Simulation summary

Within r²SCAN, Ti₃MoAl₈ (Amm2) (uniaxial [100] strain of -0.75%) is found to have a DOS within ~0.4 eV of E_F of 0.495 states/eV per atom, a strain energy E_s of 0.522 meV/atom and a uniaxial stress (tension positive) of -1.309 GPa.

Within r2SCAN+rVV10, W3HfS8 (P-6m2) is found to have a DOS within ~0.4 eV of E_F of 0.092 states/eV per atom.

Within PBEsol, La5Pb3Br (P63/mcm) is found to have a DOS within ~0.4 eV of E_F of 0.866 states/eV per atom, an isotropic shear modulus μ (Hill approximation) of 31.13 GPa, an isotropic Young's modulus in the Voigt–Reuss–Hill (VRH) scheme of 78.48 GPa, a single-crystal elastic constant C11 of 109.6 GPa, a single-crystal elastic constant C12 of 41.73 GPa and a single-crystal elastic constant C13 of 32.08 GPa.

Within PBE+D2, ZrNb₂H₄ (I4₁/a) is found to have a DOS within ~0.4 eV of E_F of 0.444 states/eV per atom.

Hf₃Ta₂S₂Se₈ (Cm) ((010) plane strained biaxially by +1%) was studied in PBE, where its DOS within ~0.4 eV of E_F equals 0.319 states/eV per atom.

TaMo₃S₇Te (Cm) was studied in r2SCAN+rVV10, where its DOS within ~0.4 eV of E_F equals 0.231 states/eV per atom.

Li₂CuMn₃O₈ (R3̄m) was studied in r²SCAN (remark: doubtful), where its DOS within ~0.4 eV of E_F equals 0.176 states/eV per atom and its spin polarization ratio near the Fermi energy equals -88.44 %.

Mn₂Fe₃Ni₇ (Fmmm) ((001) plane strained biaxially by -1%) was studied in PBEsol, where its DOS within ~0.4 eV of E_F equals 1.133 states/eV per atom, its spin polarization ratio near the Fermi energy equals -3.28 %, its largest atomic spin magnetic moment equals 2.702 Bohr magnetons, its strain energy E_s equals 2.790 meV/atom and its avg. in-plane stress (+ = tension) equals -4.118 GPa.

MoAsI (Pnma) (P = 6 GPa) was studied in PBE+D3(BJ), where its DOS within ~0.4 eV of E_F equals 0.527 states/eV per atom.

LiVO2 (I41/amd) was studied in PBEsol, where its DOS within ~0.4 eV of E_F equals 0.538 states/eV per atom and its largest atomic spin magnetic moment equals 1.216 Bohr magnetons.

Sn₃Si₄C₅Ge₂ (Cm) (P = 4.5 GPa) was studied in PBE+SOC, where its DOS within ~0.4 eV of E_F equals 0.160 states/eV per atom.

Within PBEsol, Th₃In₅ (Cmcm) is found to have a DOS within ~0.4 eV of E_F of 0.542 states/eV per atom.

Sb16Te3 (R-3m) (+3% biaxial strain in the (0001) plane, other dimensions held) was studied in LDA, where its DOS within ~0.4 eV of E_F equals 0.201 states/eV per atom.

Within PBE, In8N5Sb3 (Pm) is found to have a DOS within ~0.4 eV of E_F of 0.216 states/eV per atom.

Within LDA, Mo₅CrN₆ (C2/m) (-3% biaxial (001) strain at constant perpendicular cell length) is found to have a DOS within ~0.4 eV of E_F of 0.522 states/eV per atom.

TiTaNbAl₉ (Fmm2) (shear strain of +1.5% between the [001] and [010] directions) was studied in r²SCAN, where its DOS within ~0.4 eV of E_F equals 0.252 states/eV per atom, its strain energy E_s equals 1.241 meV/atom and its shearing stress (τ) equals 1.698 GPa.

Within PBE+rVV10L, RbTaF₃ (Pm3̄m) (remark: doubtful: a missing or small moment may come from starting with too little spin, or none) is found to have a DOS within ~0.4 eV of E_F of 0.973 states/eV per atom.

Within optB88-vdW, Pb₃ZrNb₂O₉ (P4mm) is found to have a DOS within ~0.4 eV of E_F of 0.283 states/eV per atom.

Within PBE, SnTe₂ (Fd3̄m) is found to have a DOS within ~0.4 eV of E_F of 0.630 states/eV per atom.

WSe₃ (P6/mmm) (P = 8 GPa) was studied in SCAN, where its DOS within ~0.4 eV of E_F equals 0.667 states/eV per atom.

Within GFN1-xTB (tight binding), ordered Ta₀.₂₅Nb₀.₇₅S₂ (P3m1) is found to have a DOS within ~0.4 eV of E_F of 0.910 states/eV per atom.

CsMoF₃ (Pm3̄m) was studied in PBEsol (remark: doubtful), where its DOS within ~0.4 eV of E_F equals 0.886 states/eV per atom.

Within WC, Hf₂Ti₅N₇ (C2/m) (C2/m ordering, 48% unlike pairs) is found to have a DOS within ~0.4 eV of E_F of 0.421 states/eV per atom.

Within PBE, GeSi₇C₇Sn (P3m1) (uniaxial [0001] strain of +1%) is found to have a DOS within ~0.4 eV of E_F of 0.144 states/eV per atom.